crystal & symmetry & case & method & remark & cell spin magnetic moment [μ_B] & highest spin magnetic moment among all atomic sites [μ_B] \\
\hline
ordered W$_{0.75}$Mo$_{0.25}$Se$_2$ & Pmm2, No. 25 & Cl substituting for Se (site 2 of 4), substitution level 1/16 & optB88-vdW & doubtful: the cell's symmetry or starting geometry may have kept it from a lower structure & 0.001 & 0.000 \\